Calculated properties

According to r2SCAN+SOC, MgSc2Zr (P4/mmm) has a density of states within about 0.2 eV of the Fermi level of 1.009 states/eV per atom and a mean Fermi velocity of 2.451 10⁵ m/s. According to DFT-PBEsol, Ag2Ca3Si (P4/mmm, no. 123) (in the unit cell of Ca3Ag2Ga) has a density of states within about 0.2 eV of the Fermi level of 0.488 states/eV per atom, a Drude plasma energy (mean over directions) of 5.328 eV, a Drude plasma energy (in the basal plane) of 5.838 eV, a Drude plasma energy (along c) of 4.122 eV, a resistivity times mean free path, ρλ (mean over directions) of 13.29 10⁻¹⁶ Ω m² and a resistivity times mean free path, ρλ (in the basal plane) of 10.72 10⁻¹⁶ Ω m². According to DFT (r2SCAN), Ba2CN2Cl2 (C2/m, no. 12) (in the unit cell of Sr2CN2Cl2) has a calculated band gap of 4.5 eV. At the hybrid DFT (HSE06) level, YSe2 (C2/m, no. 12) shows a highest zone-centre vibration of the computed cell of 298.9 cm⁻¹. According to MACE-MPA-0 (machine-learned potential), ZnHgSeS (Cc, no. 9) (-1.2% [010] uniaxial strain) (remark: without LO-TO splitting) has a highest zone-center phonon of 270 cm⁻¹. At the DFT-PBEsol level, Ti3RuCu4 (P4/mmm) shows an elastic constant C13 of 122.4 GPa, an elastic constant C33 of 286.5 GPa, an elastic constant C44 of 78.92 GPa, a largest spin moment on one atom of 0.185 μB, a Poisson's ratio (Hill average) of 0.311 and a longitudinal speed of sound in a polycrystal of 5.973 km/s. At the HSE06+D3 level, Al4Te3SeAt4 (P1, no. 1) (under 0.5 GPa) shows a calculated smallest direct gap of 1.971 eV. According to PET-OMat-S (machine-learned potential), GaGe2Bi (I-42d) has an elastic constant C44 of 31.78 GPa, a Poisson's ratio (Hill average) of 0.252, a longitudinal speed of sound in a polycrystal of 3.471 km/s, a transverse speed of sound in a polycrystal of 2.000 km/s and an elastic Debye temperature of 215.7 K. According to WC, Ga2ZnO4 spinel has a formation energy of -1.8 eV per atom. At the DFT (r2SCAN) level, ferroelectric TaLiO3 (+3% [0001] uniaxial strain) (remark: doubtful) shows a lattice thermal conductivity along the c axis at 300 K of 7.581 W/(m K). In the lab, unstrained TaLiO3 (R3c) shows a thermal conductivity of 4.2 W/(m K) (single crystal). According to HSE06+D3(BJ), VSSe (P63mc, no. 186) has a density of states within about 0.2 eV of the Fermi level of 0.114 states/eV per atom, a spin polarisation near the Fermi level of 83.99 % and a largest spin moment on one atom of 1.283 μB. At the DFT (LDA) level, Ge4PbC3 (P3m1, no. 156) (in the unit cell of Ge4SnC3) (remark: without LO-TO splitting) shows a highest zone-center phonon of 876 cm⁻¹. At the DFT-PBEsol level, PtBa2Se (R-3m, no. 166) shows a lowest optical phonon at the zone centre (negative if imaginary) of 64.56 cm⁻¹, a mean electronic relative permittivity of 7.940 and a long-wavelength refractive index (mean over directions) of 2.818. According to HSEsol, In2HfY2 (Immm, no. 71) has a calculated band gap of 0.0 eV. According to PBE0, CF5NS2 (P-1) (at 2 GPa) has a calculated band gap of 5.1 eV. According to hybrid DFT (HSE06), CuTa5 (P2/m, no. 10) has a density of states within about 0.4 eV of the Fermi level of 0.561 states/eV per atom. According to hybrid DFT (HSE06), Sc6CuAuIn4 (I4/mmm) (-3% biaxial strain in the (001) plane) has a calculated band gap of 0.0 eV. At the optPBE-vdW level, SnAg2STeSe (Cc, no. 9) shows a shear modulus (Hill average) of 10.22 GPa, a Young's modulus (Hill average) of 28.18 GPa, a highest zone-centre vibration of the computed cell of 260.9 cm⁻¹, an energy of mixing from Ag2SnSSe2 and Ag2SnSTe2 in the Cmc21 structure of 1.230 meV/atom, a Poisson's ratio (Hill average) of 0.379 and a longitudinal speed of sound in a polycrystal of 3.127 km/s. At the HSE06+D3(BJ) level, TiZrHfTeSe5 (P1, no. 1) (in the unit cell of HfZrTiTeS5) shows a calculated band gap of 0.0 eV. At the optB86b-vdW level, Ba2CuAuO4 (P4/mmm) (remark: doubtful: it includes the strain energy of another functional's geometry) shows a formation energy of -1.8 eV per atom. At the DFT (r2SCAN) level, SnInSr (P63mc, no. 186) (in the unit cell of SrHgSn) shows a calculated band gap of 0.0 eV. According to PET-OMAD-S (machine-learned potential), Y3ScAg4 (Im-3m) has a bulk modulus of 71 GPa. At the DFT-PBEsol level, AgKTe (P63/mmc, no. 194) shows a lattice constant a of 4.737 Å, a lattice constant c of 9.544 Å, a density of 4.915 g/cm³ and a mean distance to the nearest neighbour of 3.033 Å. According to TASK, FePtO3 (R-3) (remark: not the ground state) has a density of states within about 0.2 eV of the Fermi level of 0.729 states/eV per atom and a largest spin moment on one atom of 3.918 μB.